First-principles data

Formula; Symmetry; Case; Functional; Remark; VBM depth below vacuum [eV]
BaTeS3 (001) surface; #62; 16.5 Å thick; r2SCAN; -; 5.07
InRuO4 (001) surface; #13; 10.4 Å thick; HSEsol; not the ground state; 6.76
ordered InP0.5Sb0.5 (010) surface; #8; 4.4 Å thick; PBEsol; -; 5.06
AlB2PAs2 (100) surface; #44; 7.0 Å thick; WC; -; 5.42
ZnHgMgS3 (010) surface; #44; 8.0 Å thick; LDA; -; 6.05
ordered GaP0.75Sb0.25 (010) surface; #8; 7.9 Å thick; LDA; -; 5.32
CdKAs (100) surface; #129; 6.8 Å thick; TASK; -; 3.23
BaZrN2; -; (100) film, about 10 Å thick; vdW-DF3-opt2; -; 2.98
SnGeSe2; P21/m; sheet, 2 layers; vdW-DF-C09; -; 4.74
CaKAs (100) surface; #129; 12.7 Å thick; HSE06; -; 3.81
Zn2CdSe2Te (11-20) surface; #156; 8.4 Å thick; HISS+SOC; -; 6.26
GeAsSe; #12; 2D sheet, 1-layer-thick film; LDA; -; 4.59
Mg6S5Se (010) surface; #12; 5.5 Å thick; HSE06; -; 5.18
ordered Hg0.5Zn0.5S (100) surface; #33; 10.2 Å thick; HSE12s; -; 6.47
GaInSeTe; #156; 2D sheet, 2L; PBEsol+D3; doubtful; 5.35
ZnCdMgTe3; -; (010)-oriented slab, slab thickness of about 9 Å, indexed in the ordered cell, Te atoms nearest the surface replaced with S; HISS; -; 6.33